Simulation summary

With r2SCAN+rVV10, we obtain for polar orthorhombic (Pca21) HfO2 with La on 12.5% of the cation sites, Ge on 6.25% of the cation sites and compensating vacancies on 3.12% of the O sites (stress-free, one quasi-random Hf26La4Ge2O62 cell) (remark: the polar phase is strongly distorted) a ρ of 9.499 g/cm3.
Calculations on wurtzite AlN with La on 25% of the cation sites, with the dopants confined to every second basal plane (stress-free, Al36La12N48 cell) with r2SCAN+rVV10 yield a ρ of 4.492 g/cm3, an effective polar phonon frequency perpendicular to the c axis of 469 cm-1 and an effective polar phonon frequency along the c axis of 476 cm-1.